{"compound": "Ta4GaSe4S4", "space_group": "F-43m", "method": "r²SCAN", "volume [Å³/atom]": 21.1}
{"compound": "Fe1 Ni2 Pt3", "space_group": "No. 2", "method": "r²SCAN", "volume [Å³/atom]": 13.5}